Calculated properties

K5AgSb2 (R-3m) | r2SCAN+SOC | SOC-induced valence-band spin splitting 0.00 meV | valence-band spin-splitting constant 0.00 eV Å | spin-splitting energy ΔE (CB) 0.00 meV | conduction band spin splitting parameter αc 0.00 eV Å
Fr2ThO3 (C2/m) | r2SCAN+SOC | SOC-induced valence-band spin splitting 0.00 meV | valence-band spin-splitting constant 0.00 eV Å | spin-splitting energy ΔE (CB) 0.00 meV | conduction band spin splitting parameter αc 0.00 eV Å
RbZnScSe3 (Cmcm) | r2SCAN+SOC | SOC-induced valence-band spin splitting 0.00 meV | valence-band spin-splitting constant 0.00 eV Å | spin-splitting energy ΔE (CB) 0.00 meV | conduction band spin splitting parameter αc 0.00 eV Å
RaHgBr4 (I41/amd) | r2SCAN+SOC | SOC-induced valence-band spin splitting 0.00 meV | valence-band spin-splitting constant 0.00 eV Å | spin-splitting energy ΔE (CB) 0.00 meV | conduction band spin splitting parameter αc 0.00 eV Å
Ag2HgSI2 (Cmc21) | r2SCAN+SOC | SOC-induced valence-band spin splitting 18 meV | spin-splitting energy ΔE (CB) 0.00 meV | conduction band spin splitting parameter αc 0.05 eV Å
Sr(AsF3)(AsF6)2 (P212121) | r2SCAN+SOC | SOC-induced valence-band spin splitting 2 meV | spin-splitting energy ΔE (CB) 3 meV
C12H14Cl4N4O2Pt (P-1) | r2SCAN+SOC | SOC-induced valence-band spin splitting 0.00 meV | valence-band spin-splitting constant 0.00 eV Å | spin-splitting energy ΔE (CB) 0.00 meV | conduction band spin splitting parameter αc 0.00 eV Å
cubic potassium hexachlorotellurate | r2SCAN+SOC | SOC-induced valence-band spin splitting 0.00 meV | valence-band spin-splitting constant 0.00 eV Å | spin-splitting energy ΔE (CB) 0.00 meV | conduction band spin splitting parameter αc 0.00 eV Å
NH4VO2(SO4)·3H2O (P21) | r2SCAN+SOC | SOC-induced valence-band spin splitting 2 meV | spin-splitting energy ΔE (CB) 0.00 meV
C15H12N6OPbS2 (P-1) | r2SCAN+SOC | SOC-induced valence-band spin splitting 0.00 meV | valence-band spin-splitting constant 0.00 eV Å | spin-splitting energy ΔE (CB) 0.00 meV | conduction band spin splitting parameter αc 0.00 eV Å
BaSr2Hf2O7 (I4/mmm) | r2SCAN+SOC | SOC-induced valence-band spin splitting 0.00 meV | valence-band spin-splitting constant 0.00 eV Å | spin-splitting energy ΔE (CB) 0.00 meV | conduction band spin splitting parameter αc 0.00 eV Å
C20H6F8N6O6 (P-1) | r2SCAN+SOC | SOC-induced valence-band spin splitting 0.00 meV | valence-band spin-splitting constant 0.00 eV Å | spin-splitting energy ΔE (CB) 0.00 meV | conduction band spin splitting parameter αc 0.00 eV Å